DFT results

Ta<sub>3</sub>VCr<sub>2</sub>Co<sub>2</sub> (I4mm) by PET-OMat-S (machine-learned potential) => shear modulus (VRH average) 68.40 GPa, VRH-averaged elastic modulus E 184.8 GPa, highest zone-center phonon frequency of the computed cell 295.6 cm⁻¹, mixing energy relative to Ta<sub>2</sub>CrCo and V<sub>2</sub>CrCo in the P4/mmm structure 19.36 meV/atom, Hill-averaged Poisson ratio 0.351, longitudinal acoustic velocity (polycrystalline average) 4.965 km/s
Zr<sub>4</sub>WZn<sub>3</sub> (P4/mmm) by MACE-MPA-0 (machine-learned potential) => shear modulus (VRH average) 55.28 GPa, VRH-averaged elastic modulus E 143.0 GPa, C11 188.1 GPa, C12 104.1 GPa, C13 83.00 GPa, C33 141.9 GPa
CdHg3Te4 (Pmn21) by PET-MAD-S 1.6 (machine-learned potential) => shear modulus (VRH average) 13.66 GPa, VRH-averaged elastic modulus E 36.72 GPa, Hill-averaged Poisson ratio 0.344, longitudinal acoustic velocity (polycrystalline average) 2.833 km/s, transverse elastic wave velocity in the polycrystal 1.381 km/s, Θ<sub>D</sub> (elastic) 140.6 K
Au4Ag3Al (P4/mmm) by EAM (force field) (remark: doubtful: it relaxed to a cell whose proportions differ from the given one's by over 8%) => shear modulus (VRH average) 32.21 GPa, VRH-averaged elastic modulus E 89.28 GPa, C11 197.4 GPa, C12 95.04 GPa, C13 115.2 GPa, C33 140.7 GPa
Ca<sub>2</sub>AlCrF<sub>10</sub> (P-1) by SevenNet-0+D3(BJ) (machine-learned potential) => shear modulus (VRH average) 31.52 GPa, VRH-averaged elastic modulus E 78.82 GPa, highest zone-center phonon frequency of the computed cell 663.7 cm⁻¹, mixing energy relative to CaCrF<sub>5</sub> and CaAlF<sub>5</sub> in the C2/c structure -1.877 meV/atom, Hill-averaged Poisson ratio 0.250, longitudinal acoustic velocity (polycrystalline average) 5.634 km/s
Zn<sub>4</sub>In<sub>2</sub>AsPN<sub>8</sub> (Pm) by PBEsol => shear modulus (VRH average) 79.74 GPa, VRH-averaged elastic modulus E 206.4 GPa, highest zone-center phonon frequency of the computed cell 861.2 cm⁻¹, mixing energy relative to Zn<sub>2</sub>InPN<sub>4</sub> and Zn<sub>2</sub>InAsN<sub>4</sub> in the Pmn21 structure 4.449 meV/atom, Hill-averaged Poisson ratio 0.294, longitudinal acoustic velocity (polycrystalline average) 6.650 km/s
Au<sub>4</sub>Ag<sub>3</sub>Cd<sub>2</sub> (C2/m) by SevenNet-l3i5 (machine-learned potential) => shear modulus (VRH average) 11.24 GPa, VRH-averaged elastic modulus E 32.52 GPa, highest zone-center phonon frequency of the computed cell 137.2 cm⁻¹, Hill-averaged Poisson ratio 0.446, longitudinal acoustic velocity (polycrystalline average) 2.957 km/s, transverse elastic wave velocity in the polycrystal 0.923 km/s
Al<sub>3</sub>In<sub>2</sub>NAs<sub>3</sub>Sb (Cm) by PET-OMAD-S (machine-learned potential) => shear modulus (VRH average) 31.97 GPa, VRH-averaged elastic modulus E 82.77 GPa, highest zone-center phonon frequency of the computed cell 607.3 cm⁻¹, mixing energy relative to Al<sub>5</sub>NAs<sub>3</sub>Sb and In<sub>5</sub>NAs<sub>3</sub>Sb in the Cm structure 6.632 meV/atom, Hill-averaged Poisson ratio 0.294, longitudinal acoustic velocity (polycrystalline average) 4.702 km/s
Re3Fe3AlGa (Fmmm) by PET-OMat-S (machine-learned potential) => shear modulus (VRH average) 68.16 GPa, VRH-averaged elastic modulus E 183.0 GPa, highest zone-center phonon frequency of the computed cell 384.1 cm⁻¹, Hill-averaged Poisson ratio 0.342, longitudinal acoustic velocity (polycrystalline average) 4.743 km/s, transverse elastic wave velocity in the polycrystal 2.322 km/s
In<sub>4</sub>GaAsSb<sub>4</sub> (I-4m2) by PBEsol => shear modulus (VRH average) 22.66 GPa, VRH-averaged elastic modulus E 58.45 GPa, C11 80.74 GPa, C12 22.53 GPa, C13 36.12 GPa, C33 66.10 GPa
NaScBi<sub>2</sub>O<sub>6</sub> (R3) by PBEsol => shear modulus (VRH average) 46.56 GPa, VRH-averaged elastic modulus E 121.4 GPa, C11 188.7 GPa, C12 93.27 GPa
Pt4PdAu (P4/mmm) by EAM (force field) => shear modulus (VRH average) 48.05 GPa, VRH-averaged elastic modulus E 134.9 GPa, C11 345.3 GPa, C12 191.8 GPa, C13 208.8 GPa, C33 242.1 GPa
RbMgRhCl<sub>6</sub> (P312) by PBEsol => shear modulus (VRH average) 9.00 GPa, VRH-averaged elastic modulus E 23.46 GPa, C11 41.35 GPa, C12 16.36 GPa, C13 12.23 GPa
SiTeI (C2/m) by HSE06+D3(BJ) => shear modulus (VRH average) 13.24 GPa, VRH-averaged elastic modulus E 32.77 GPa, Hill-averaged Poisson ratio 0.237
Au<sub>3</sub>Ag<sub>3</sub>Al<sub>2</sub> (P-62m) by PET-OMat-S (machine-learned potential) => shear modulus (VRH average) 30.62 GPa, VRH-averaged elastic modulus E 83.97 GPa, C11 144.9 GPa, C12 83.77 GPa, C13 94.03 GPa, C33 143.5 GPa
YLuCl<sub>2</sub>F<sub>4</sub> (I4/mmm) by PET-MAD-S 1.6 (machine-learned potential) => shear modulus (VRH average) 26.79 GPa, VRH-averaged elastic modulus E 70.62 GPa, highest zone-center phonon frequency of the computed cell 579.5 cm⁻¹, Hill-averaged Poisson ratio 0.318
CaScBi<sub>2</sub> (R-3m) by SevenNet-l3i5 (machine-learned potential) => shear modulus (VRH average) 10.51 GPa, VRH-averaged elastic modulus E 28.86 GPa, C11 49.32 GPa, C12 26.43 GPa, C13 35.64 GPa, C33 52.90 GPa
FeCoHfSi<sub>2</sub> (I-4m2) by PET-OMat-S (machine-learned potential) => shear modulus (VRH average) 100.0 GPa, VRH-averaged elastic modulus E 255.1 GPa, C11 303.3 GPa, C12 134.4 GPa, C13 127.9 GPa, C33 313.9 GPa
HgZn<sub>4</sub>SeTe<sub>4</sub> (R3m) by Stillinger-Weber (force field) => shear modulus (VRH average) 20.15 GPa, VRH-averaged elastic modulus E 53.70 GPa, C11 78.03 GPa, C12 39.35 GPa, C13 39.28 GPa, C33 91.33 GPa
Cu<sub>4</sub>Ge<sub>2</sub>S<sub>2</sub>Te<sub>3</sub>Se (P1) by PET-OMat-S (machine-learned potential) => shear modulus (VRH average) 21.68 GPa, VRH-averaged elastic modulus E 57.62 GPa, highest zone-center phonon frequency of the computed cell 277.6 cm⁻¹, mixing energy relative to Cu<sub>2</sub>GeSSe<sub>2</sub> and Cu<sub>2</sub>GeSTe<sub>2</sub> in the Imm2 structure 5.841 meV/atom, Hill-averaged Poisson ratio 0.329, longitudinal acoustic velocity (polycrystalline average) 3.954 km/s
BaSr<sub>3</sub>Cu<sub>4</sub>O<sub>6</sub> (P1) by MACE-MPA-0+D3(BJ) (machine-learned potential) => shear modulus (VRH average) 19.77 GPa, VRH-averaged elastic modulus E 52.63 GPa, highest zone-center phonon frequency of the computed cell 731.9 cm⁻¹, mixing energy relative to Ba<sub>2</sub>Cu<sub>2</sub>O<sub>3</sub> and Sr<sub>2</sub>Cu<sub>2</sub>O<sub>3</sub> in the C2/m structure 5.425 meV/atom, Hill-averaged Poisson ratio 0.331, longitudinal acoustic velocity (polycrystalline average) 4.077 km/s
Cs<sub>3</sub>TlGa<sub>2</sub>O<sub>6</sub> (C2/m) by r2SCAN => shear modulus (VRH average) 32.09 GPa, VRH-averaged elastic modulus E 87.00 GPa, mixing energy relative to CsTlO<sub>2</sub> and CsGaO<sub>2</sub> in the R-3m structure 12.67 meV/atom, Hill-averaged Poisson ratio 0.356, longitudinal acoustic velocity (polycrystalline average) 4.431 km/s, transverse elastic wave velocity in the polycrystal 2.098 km/s
PtNi2Sn4 (R-3m) by PET-OMat-S (machine-learned potential) => shear modulus (VRH average) 41.34 GPa, VRH-averaged elastic modulus E 108.8 GPa, C11 146.5 GPa, C12 86.17 GPa, C13 63.74 GPa, C33 165.8 GPa
MoO<sub>3</sub> (P4/nmm) by PET-OMAD-S (machine-learned potential) => shear modulus (VRH average) 66.99 GPa, VRH-averaged elastic modulus E 165.7 GPa, C11 272.0 GPa, C12 149.0 GPa, C13 64.72 GPa, C33 80.33 GPa
TaRuCo (P6<sub>3</sub>/mmc) by MACE-MPA-0 (machine-learned potential) => shear modulus (VRH average) 123.1 GPa, VRH-averaged elastic modulus E 324.6 GPa, C11 488.1 GPa, C12 248.9 GPa, C13 191.0 GPa, C33 460.1 GPa
CaIrB (C2/m) by PET-OMAD-S (machine-learned potential) (remark: doubtful) => shear modulus (VRH average) 25.94 GPa, VRH-averaged elastic modulus E 72.12 GPa, Hill-averaged Poisson ratio 0.390, longitudinal acoustic velocity (polycrystalline average) 4.328 km/s, transverse elastic wave velocity in the polycrystal 1.839 km/s, Θ<sub>D</sub> (elastic) 238.2 K
ordered In<sub>0.5</sub>Ga<sub>0.5</sub>Sb (Pmc2<sub>1</sub>) by PBEsol => shear modulus (VRH average) 23.44 GPa, VRH-averaged elastic modulus E 60.16 GPa, Hill-averaged Poisson ratio 0.283, estimated Vickers hardness (empirical correlation) 3.540 GPa, longitudinal acoustic velocity (polycrystalline average) 3.705 km/s, transverse elastic wave velocity in the polycrystal 2.038 km/s
ScAgTe<sub>2</sub>O<sub>8</sub> (Cmmm) by MACE-MPA-0 (machine-learned potential) => shear modulus (VRH average) 42.13 GPa, VRH-averaged elastic modulus E 112.8 GPa, Hill-averaged Poisson ratio 0.338, longitudinal acoustic velocity (polycrystalline average) 5.550 km/s, transverse elastic wave velocity in the polycrystal 2.744 km/s, Θ<sub>D</sub> (elastic) 387.5 K
NiCu3Al (R3m) by SevenNet-l3i5 (machine-learned potential) => shear modulus (VRH average) 49.56 GPa, VRH-averaged elastic modulus E 135.2 GPa, C11 247.5 GPa, C12 133.8 GPa, C13 118.8 GPa, C33 249.4 GPa
ScNbO<sub>4</sub> (C2/c) by MACE-MPA-0 (machine-learned potential) => shear modulus (VRH average) 48.15 GPa, VRH-averaged elastic modulus E 129.8 GPa, Hill-averaged Poisson ratio 0.348, longitudinal acoustic velocity (polycrystalline average) 6.504 km/s, transverse elastic wave velocity in the polycrystal 3.143 km/s, Θ<sub>D</sub> (elastic) 466.4 K
Ba<sub>4</sub>Zn<sub>6</sub>TlGaSn<sub>8</sub> (I-42m) by PET-OMat-S (machine-learned potential) => shear modulus (VRH average) 16.95 GPa, VRH-averaged elastic modulus E 44.48 GPa, highest zone-center phonon frequency of the computed cell 170.9 cm⁻¹, mixing energy relative to Ba<sub>2</sub>Zn<sub>3</sub>GaSn<sub>4</sub> and Ba<sub>2</sub>Zn<sub>3</sub>TlSn<sub>4</sub> in the P-4m2 structure -2.692 meV/atom, Hill-averaged Poisson ratio 0.312, longitudinal acoustic velocity (polycrystalline average) 3.085 km/s
Ta8RuAlC6 (P-6m2) by PET-MAD-S 1.6 (machine-learned potential) => shear modulus (VRH average) 104.7 GPa, VRH-averaged elastic modulus E 269.5 GPa, C11 350.5 GPa, C12 127.2 GPa, C13 156.5 GPa, C33 319.8 GPa